In experiments on unstrained SnSe2 (CdI2 type, P-3m1), the smallest direct gap is 1.97 eV (single crystal, 77 K, allowed direct transitions, optical absorption edge).
Q: What does HSE06+D3(BJ) give for 1T-SnSe$_{2}$ (+4.5% axial strain in the [11$\bar{2}$0] direction)?
A: The calculated smallest direct gap is 1.449 eV, the strain energy per atom is 14.66 meV/atom and the uniaxial stress σ (positive in tension) is 4.020 GPa.

Q: What does r²SCAN give for Zr$_{4}$BiAs$_{3}$Se$_{4}$ (Cm)?
A: The atomic volume is 22 Å^3/atom.